Calculated properties

Task: estimate the GGA-PBEsol result for N incorporated on the O sublattice (site 6 of 6) in ordered W₀.₇₅Mo₀.₂₅O₃ in P4, No. 75 (1 in 24).
Answer: lattice constant a 5.255 Å, lattice constant c 7.886 Å, mean distance from the doped site to its nearest neighbour 1.808 Å and change in volume per atom 0.624 %

Task: estimate the HSE result for Au substituting for Zn in Mg2ZnO3 in P-3m1 (1 in 4) (remark: doubtful).
Answer: computed widest gap near the Fermi level 1.870 eV